First-principles data

PBEsol run on Co5Fe2Ge in Pbam, Al dopant on a Ge site, 1 in 4 (remark: doubtful: it relaxed to a cell whose proportions differ from the given one's by over 8%) finished: DOS within ~0.4 eV of EF = 1.025 states/eV per atom, spin polarization near EF = -15.11 %, total spin moment ms of the cell = 42.95 Bohr magnetons, largest atomic spin magnetic moment = 2.535 Bohr magnetons
PBEsol run on MoPt2Ge3 in Pmc21, neutral Pt vacancy (10-fold site), 24-atom cell, from the pure elements finished: E_form = 1.60 eV
HSE06 run on Rh3S8 in R-3 finished: DOS within ~0.4 eV of EF = 0.258 states/eV per atom
SG4 run on AlGa6P2As5 in Cm, Ge dopant on a Ga site (site 6 of 6), 1 in 12 (remark: doubtful: it includes the strain energy of another functional's geometry) finished: substitutional energy = 1.26 eV
PBEsol+DMFT run on Cu2Ni in P-3m1, neutral Ni vacancy, 27-atom cell finished: long-time d-shell moment in the paramagnet (maximum over sites) = 0.270 Bohr magnetons, largest equal-time local magnetic moment of any d shell = 1.008 Bohr magnetons
TM run on MoZr2Ge6 in C222 finished: DOS within ~0.4 eV of EF = 0.322 states/eV per atom
PBEsol run on Si4C3Ge in Pmc2_1, (110) slab, 8.6 Å film finished: calculated Eg (direct) = 1.111 eV
r²SCAN run on Ta8NiPt3 in P422 finished: DOS within ~0.4 eV of EF = 0.717 states/eV per atom, Hill shear modulus = 108.9 GPa, isotropic Young's modulus in the Voigt–Reuss–Hill (VRH) scheme = 284.7 GPa, formation energy referenced to the I4/mcm phases of Ta2Ni and Ta2Pt = -1.612 meV per atom, isotropic Poisson ratio (VRH) = 0.307, polycrystalline longitudinal elastic wave velocity vl = 4.798 km s⁻¹
PBEsol+D3(BJ) run on PbSbO2I in P2_1/m (remark: doubtful: it includes the strain energy of another functional's geometry) finished: heat of formation = -1.30 eV per atom
LDA run on Sn2Sc6O in Fm-3m, (111) slab, 5.1 Å film finished: DOS within ~0.2 eV of EF = 1.441 states/eV per atom
HSE06 run on Ag5ScY4 in P4/mmm, (110) slab, 7.4 Å film finished: calculated band-gap energy = 0.00 eV
rev-vdW-DF2 run on IrBa6O2 in C2/m, Sr dopant on a Ba site (next to 3 O), 1 in 18 finished: substitutional energy = -0.07 eV